First-principles data

formula  space group  functional  remark  formation energy from the elements [eV atom⁻¹]
Ba2P2O5  P4/mmm  r2SCAN  -  -1.93
Ir3Co4Rh  P4mm  PBEsol  -  0.05
VHf3Se7Te  #156  optB88-vdW  doubtful: it includes the strain energy of another functional's geometry  -1.20
InHgSbSe  #160  WC  -  -0.20